With r²SCAN+rVV10, we obtain for Al1 Ga2 N1 P2 in I$\bar{4}$m2 (+1.5% uniaxial strain parallel to [001]) an E$_{strained}$ − E$_{unstrained}$ of 1.395 meV/atom and a uniaxial tensile stress (negative in compression) of 1.813 GPa.